compound	space group	system	theory	result	experimental value
Sr2CN2O	R-3m	-	r²SCAN50	theoretical E_gap 7.65 eV	-
V3Al	#123	-	LDA	enthalpy of formation -0.16 eV per atom	-
Rb2ThAu2Te4	#12	-	HSEsol	theoretical lowest direct band-gap energy E_dir 1.379 eV	-
Mg2PdAuAl	#15	-	PBEsol	theoretical E_gap 0.00 eV	-
K2BaSrI6	#146	-	r2SCAN	volume 50.6 Å³/atom	-
CoPtCu	#129	-	LDA	net magnetization 0.63 Bohr magnetons per atom	-
Sr2Ca4TeSe4S	#5	-	PBEsol	orientationally averaged electronic relative permittivity ε_r,∞ 5.812; mean long-wavelength refractive index 2.411	-
Pb2Zn2Se3Te	#5	-	r2SCAN	lowest zone-centre optic mode frequency (negative when imaginary) 26.91 cm^-1; orientationally averaged electronic relative permittivity ε_r,∞ 8.134; mean long-wavelength refractive index 2.852	-
wurtzite MgSe	P63mc	+1.5% biaxial strain in the (11-20) plane	HSE06+BSE	refractive index at 589 nm including excitonic effects 2.447	unstrained MgSe (phase not stated): refractive index = 2.44 (at 589 nm)
Ba3In2O6	I4/mmm	+2% biaxial strain in the (110) plane	MACE-MPA-0 (machine-learned potential)	energy difference ΔE with respect to the unstrained lattice 7.408 meV/atom; mean in-plane stress (negative in compression) 3.173 GPa	-
SiSn	#186	ε_biax = -1% in the (0001) plane	HSE06	theoretical lowest direct band-gap energy E_dir 1.095 eV; energy difference ΔE with respect to the unstrained lattice 2.695 meV/atom; mean in-plane stress (negative in compression) -1.620 GPa	-
KRb2Nb3O9	#156	-	PET-MAD-S 1.6 (machine-learned potential)	transverse sound velocity v_t of the polycrystalline aggregate 2.461 km/s; Debye temperature from elastic constants 345.7 K	-